DFT results

| crystal | case | theory | remark | isotropic ¹⁷O hyperfine coupling a [MHz] | axial ¹⁷O hyperfine coupling b (A∥ = a + 2b) [MHz] |
|---|---|---|---|---|---|
| monoclinic HfO₂ | C_O-Nb_Hf, charge +2, spin 1/2, on the O site with 3 Hf at a mean 2.08 Å, about C1 symmetry, nucleus: O with 3 Hf at 2.05 to 2.11 Å, 2.8 Å from the atom with the most spin | r²SCAN on HSE06 geometries | in a test radical the isotropic part was over 25% off the all-electron value | -8.59 | -3.18 |